Simulation summary

Calculations on the (010) facet of Ga₂S₂Te in Cc, #9 (slab thickness = 10.4 Å) with LDA yield an electron affinity (EA) of 4.74 eV.